DFT results

[HSE] Zn₂As₂O₇ [C2/m]: computed energy gap = 4.21 eV
[r2SCANh+SOC] Mg4Se3Te [Cm], -0.5% uniaxial strain along [010]: computed energy gap = 3.01 eV
[N12-SX] CdAgI₃ [C2/m]: computed energy gap = 2.44 eV
[HSE] Sc₂MgGeO₆ [P3̄m1], under biaxial strain of +1.6% in the (0001) plane, other dimensions fixed: computed energy gap = 0.32 eV
[rVV10] BiSbTe₂I₂ [Pm]: computed energy gap = 0.84 eV
[HSE] LuScNb2O8 [I-4m2], on the lattice of LuScV2O8: computed energy gap = 5.48 eV
[HSE] InTi₃C [Cmmm], in the Ti₃InN lattice: computed energy gap = 0.00 eV
[GGA-PBEsol] PbAuPr [P6₃mc]: computed energy gap = 0.00 eV
[r2SCAN+D3(BJ)-ATM] Cu2SnSTe2 [Cmc21] (remark: doubtful: the gap is so narrow that the bands may be crossed or inverted): computed energy gap = 0.04 eV
[DD-RSH-CAM] LuNaS₂ [R3̄m]: computed energy gap = 4.03 eV
[GGA-PBEsol] Sr2ZrPdO6 [Fm-3m]: computed energy gap = 1.40 eV
[HSE] WSe3 [P21/c]: computed energy gap = 0.00 eV
[TASK] Ag₂PbS₂ [P3̄m1], in the BaAg₂S₂ lattice: computed energy gap = 1.31 eV
[GGA-PBEsol] LiRuAs [P-62m]: computed energy gap = 0.00 eV
[DD-RSH-CAM] TlNaS [P4/nmm]: computed energy gap = 1.99 eV
[HSE] ZnRhV [P4/nmm], -3% isotropic strain within the (001) plane: computed energy gap = 0.00 eV
[TASK] K₂Rb₂SeS [Pmn2₁], +0.5% isotropic strain within the (010) plane: computed energy gap = 4.92 eV
[r²SCAN] Heusler Ru₂VSi (remark: not the ground state): computed energy gap = 0.00 eV
[HISS] Cu₂Si [R3̄m]: computed energy gap = 0.00 eV
[HSE] MgCaSeS [Amm2]: computed energy gap = 3.56 eV
[HSE] Zr₃Mg₂SrN₆ [C2/m]: computed energy gap = 1.75 eV
[HISS] InBNAs [R3m], shear strain of +4.5% between the [11̄00] and [0001] directions (remark: doubtful): computed energy gap = 0.49 eV
[vdW-DF3-opt2] TaCu2Al [Fm-3m]: computed energy gap = 0.00 eV
[HSE] TaHf₃N₄ [P4/mmm], in the Hf₃ZrN₄ lattice: computed energy gap = 0.00 eV
[HSEsol+SOC] AgCu₃K₃Cs [Pmm2]: computed energy gap = 0.00 eV
[DD-RSH-CAM] GaAcSrO₄ [I4mm], in the SrAcAlO₄ lattice: computed energy gap = 6.13 eV
[r2SCANh] CaMgO₂ [R3̄m], under biaxial strain of -2.4% in the (0001) plane, other dimensions fixed: computed energy gap = 5.86 eV
[HSE12] Sc₂GeSe [R3̄m]: computed energy gap = 0.00 eV
[SCAN] VSe [P63/mmc], -1% uniaxial strain along [0001] (remark: not the ground state): computed energy gap = 0.00 eV
[GGA-PBEsol] orthorhombic ZnCu₂SiS₄, +1.5% isotropic strain within the (001) plane: computed energy gap = 1.24 eV [experimental value: unstrained ZnCu2SiS4 (wurtz-stannite, Pmn21): band gap = 3.1 eV (indirect, E parallel to c, extrapolated to 0 K)]
[GGA-PBEsol] NbLa₂KO₆ [C2/m], +1.5% isotropic strain within the (010) plane: computed energy gap = 3.74 eV
[r²SCAN] Zr₂As [P6̄2m]: computed energy gap = 0.00 eV